At the WC level, the (010) RuTiO<sub>4</sub> surface [Cmmm] (13.3 Å thick film) shows a magnetic moment per atom of 0.16 μB per atom.

According to PET-OMAD-S (machine-learned potential), the (10-10) hcp hafnium surface [P6<sub>3</sub>/mmc] (21.9 Å thick film) has a specific surface energy of 1.78 J/m^2.

At the DFT (PBEsol) level, a neutral Ge vacancy (V<sub>Ge</sub>) (next to 1 Ge and 3 Si) in ordered Si<sub>0.5</sub>Ge<sub>0.5</sub> [R3m] (+2.4% equibiaxial strain in (0001) ∥ cubic {111}, supercell size: 32 atoms, μ at the Si-rich limit) shows a formation energy E<sub>f</sub> of 3.60 eV.

At the MACE-MPA-0 (machine-learned potential) level, a neutral N-on-C antisite defect (N<sub>C</sub>) in TaNbCN [P3m1] (36-atom supercell, referenced to the pure elements) shows a formation energy E<sub>f</sub> of -1.60 eV.

According to MS2, a freestanding sheet of ReSTe [P6<sub>3</sub>mc] (1 ML) (remark: doubtful: it includes the strain energy of another functional's geometry) has an enthalpy of formation of -0.02 eV/atom.

According to PBE+D3(BJ), a (001)-cut slab of KI (potassium iodide) (approx. thickness 10 Å, Na instead of the outermost K) has a theoretical minimum direct band gap of 3.490 eV.

According to PET-OMat-S (machine-learned potential), Zn substituting for Ga in GaSbP6 [R3m] (under +2% of biaxial strain in the (0001) plane (on the ordered crystal's own axes), 1 in 4) has a ΔE<sub>sub</sub> of 0.03 eV.

At the DFT (PBE) level, a neutral Ge vacancy (V<sub>Ge</sub>) (next to 6 Pd and 3 Ti) in TiPdGe [P31m] (27-atom supercell) shows a DOS near E<sub>F</sub> (about ±0.4 eV) of 0.676 states/eV per atom.

At the DFT (PBEsol) level, Hg at the Al position (Hg<sub>Al</sub>) (next to 6 Al, 2 Cu and 4 Mo) in Mo<sub>2</sub>CuAl<sub>5</sub> [P4/mmm] (x_Hg = 5%) shows a DOS near E<sub>F</sub> (about ±0.4 eV) of 0.219 states/eV per atom.

According to PBE+D3(BJ), a neutral S vacancy (V<sub>S</sub>) (site 1 of 3) in TaWS<sub>3</sub>Se [P3m1] (24-atom supercell) (remark: doubtful) has a DOS near E<sub>F</sub> (about ±0.4 eV) of 0.395 states/eV per atom.

At the DFT (PBE) level, a (110)-cut slab of InSb (indium antimonide) (roughly 9 angstroms thick) shows an IP of 4.51 eV.

At the DFT-LDA level, the (11-20) LiBSe<sub>2</sub> surface [P3m1] (5.3 Å thick film) shows a mean nearest-neighbor separation of 2.065 Å, a distance between the top and bottom atomic planes of the slab of 4.575 Å and a minimum atomic pair distance r<sub>min</sub> of 1.870 Å.

At the DFT-LDA level, a freestanding sheet of PbI<sub>2</sub> (lead iodide) shows an IP of 6.25 eV.

At the PET-OMAD-S (machine-learned potential) level, a neutral Mg-on-In antisite defect (Mg<sub>In</sub>) in MgIn<sub>2</sub> [C2/m] (In-rich case, periodic cell with 27 atoms) shows a formation energy E<sub>f</sub> of 0.02 eV.

According to DFT (r2SCAN), a neutral Ru-on-Ge antisite defect (Ru<sub>Ge</sub>) in ordered RuGe<sub>0.25</sub>Si<sub>0.75</sub> [R3] (32-atom supercell) has an average displacement of first-nearest-neighbor atoms away from the defect site of -0.030 Å and a displacement d<sub>max</sub> of the most displaced host atom of 0.238 Å.

At the PBE+D3(BJ) level, the (311) surface of Au [Fm-3m] (11.1 Å film) (remark: doubtful: it includes the strain energy of another functional's geometry) shows a specific surface energy of 1.60 J/m^2. In experiments on Au (Fm-3m), the mean surface energy is 1.41 J/m² (at melting point, in vacuum, zero creep).

At the PET-MAD-S 1.6 (machine-learned potential) level, NbMoS4 [Pmmn] (remark: doubtful: it includes the strain energy of another functional's geometry) shows an enthalpy of formation of -1.11 eV/atom.

At the r2SCAN+D3(BJ) level, ordered W<sub>0.75</sub>Mo<sub>0.25</sub>Se<sub>0.75</sub>S<sub>0.75</sub>Te<sub>0.5</sub> [Pm] shows a hole effective mass m<sub>h</sub>* harmonically averaged over directions of 0.900 m₀ and a ΔH<sub>mix</sub> relative to W<sub>3</sub>MoS<sub>6</sub>Te<sub>2</sub> (Pm) and W<sub>3</sub>MoSe<sub>6</sub>Te<sub>2</sub> (Pm) of 14.51 meV/atom.

According to LAK, Bi substituting for Ti in cubic SrTiO3 [Pm-3m] (1 in 8) (remark: doubtful) has a total spin moment per cell of 0.408 μ_B and a maximum site-projected spin moment of 0.082 μ_B.

According to DFT (PBE), HfMgB4 [Immm] has an enthalpy of formation of -0.51 eV/atom.

At the DFT (r2SCAN) level, the (11-20) surface of TiTaCN [R3m] (6.1 Å film) shows a DOS near E<sub>F</sub> (about ±0.2 eV) of 0.417 states/eV per atom.

At the RPBE level, ordered Zr<sub>0.5</sub>Ti<sub>0.5</sub>Sn<sub>0.5</sub>Si<sub>0.5</sub>O<sub>4</sub> [I-4m2] (remark: doubtful: it includes the strain energy of another functional's geometry) shows an enthalpy of formation of -2.26 eV/atom.

At the DFT (PBEsol) level, the (10-10) LiMg<sub>2</sub> surface [P-3m1] (5.5 Å thick film) shows a mean nearest-neighbor separation of 3.013 Å, a distance between the top and bottom atomic planes of the slab of 3.525 Å and a minimum atomic pair distance r<sub>min</sub> of 2.930 Å.

At the DFT (PBE) level, YScTa<sub>2</sub>O<sub>8</sub> [P2] shows a theoretical width of the largest electronic gap close to E<sub>F</sub> of 4.131 eV and a theoretical energy gap between occupied and unoccupied states of 4.131 eV.